Calculated properties

| Compound | Space group | Method | Result |
|---|---|---|---|
| Sb2Br9 | P-3m1 | r2SCAN+rVV10 | V/N 40.2 Å3/atom |
| Nb12Ge3Sb | Fm-3 | DFT (r2SCAN) | r2SCAN resistivity of a square wire of width 8 nm at 300 K 199.3 μΩ-cm |